compound & symmetry & system & functional & remark & electron effective mass [mₑ] \\
\hline
LiBS$_{2}$ & P3m1 & -1% uniaxial strain parallel to [0001] & r²SCAN & doubtful: the k-points may have missed a band edge, or a crossing of bands & 0.40 \\